DFT results

At the MACE-MPA-0 (machine-learned potential) level, Si2GeO6 (C222) shows an atomic volume of 14.8 Å³ per atom.